Calculated properties

Crystal  Symmetry  Functional  Remark  Result
Li5Ni2F12  P1  r2SCAN+U  the magnetic order is undecided  maximum local moment m_max 0.92 μ_B; saturation magnetization 0.06 T; E(lowest non-FM order) − E(FM) 0.0 meV per magnetic atom
ReSiO4  Cmcm, No. 63  r2SCAN  -  maximum local moment m_max 1.35 μ_B; saturation magnetization 0.00 T